Calculated properties

Q: What does GGA-PBEsol give for orthorhombic Ti₆V₆Cr₂Cu (Fmmm)?
A: The net magnetic moment μ is 0.08 Bohr magnetons per atom.

Q: What does PBEsol+SOC give for rhombohedral SmTlSe₂ (R-3m)?
A: The net magnetic moment μ is 1.26 Bohr magnetons per atom.

Q: What does HSE06 hybrid DFT give for a (11-20) slab of rhombohedral LaRuCo₂ (R3m) (thickness t = 8.3 Å)?
A: The net magnetic moment μ is 1.16 Bohr magnetons per atom.

Q: What does GGA-PBEsol give for the (101) surface of Ti4IrCo (P4/mmm) (11.5 Å film) (remark: doubtful: the cell isn't fully relaxed)?
A: The net magnetic moment μ is 0.00 Bohr magnetons per atom.

Task: estimate the r2SCAN meta-GGA result for a (10-10) surface slab of FePt₂ (~13 Å thick, outermost Fe replaced by Mn).
Answer: net magnetic moment μ 1.46 Bohr magnetons per atom

Task: estimate the GGA-PBEsol result for a (1 1 0) slab of orthorhombic BaCuMnSe₃ (Cmcm) (thickness t = 11.4 Å).
Answer: net magnetic moment μ 0.67 Bohr magnetons per atom

Q: What does DFT-LDA give for rhombohedral MnPdTe₂ (R3m)?
A: The net magnetic moment μ is 0.88 Bohr magnetons per atom.

Task: estimate the r2SCAN meta-GGA result for a (11-20) slab of rhombohedral AgCuF₆ (R-3) (thickness t = 5.2 Å).
Answer: net magnetic moment μ 0.00 Bohr magnetons per atom

Q: What does r2SCAN+rVV10 give for a (1 0 0) slab of monoclinic Ni₅O₈ (C2/m) (thickness t = 9.0 Å) (remark: not the ground state)?
A: The net magnetic moment μ is 0.31 Bohr magnetons per atom.

Task: estimate the AM05 result for a (1 1 0) slab of tetragonal FeRh₅Ga₄ (P4/mmm) (thickness t = 4.2 Å).
Answer: net magnetic moment μ 0.43 Bohr magnetons per atom

Q: What does GGA-PBEsol give for a (11-20) slab of trigonal CoAu₂AgIn (P3m1) (thickness t = 8.7 Å)?
A: The net magnetic moment μ is 0.30 Bohr magnetons per atom.

Q: What does HISS give for a (1 1 1) slab of cubic Tl₂ReCl₆ (Fm-3m) (thickness t = 16.9 Å) (remark: not the ground state)?
A: The net magnetic moment μ is 0.33 Bohr magnetons per atom.

Task: estimate the r2SCAN+SOC result for tetragonal MnFeS₂ (P-4m2).
Answer: net magnetic moment μ 1.80 Bohr magnetons per atom

Q: What does r2SCAN-L give for CsCo2S2 (I4/mmm)?
A: The net magnetic moment μ is 0.35 Bohr magnetons per atom.

Q: What does r2SCAN meta-GGA give for a (0001) slab of hexagonal samarium oxide (P-3m1) (thickness t = 5.8 Å)?
A: The net magnetic moment μ is 2.00 Bohr magnetons per atom.

Q: What does HSE06 hybrid DFT give for a (11-20) surface slab of Ir₂CoAl (~8 Å thick, outermost Al replaced by Cu)?
A: The net magnetic moment μ is 0.50 Bohr magnetons per atom.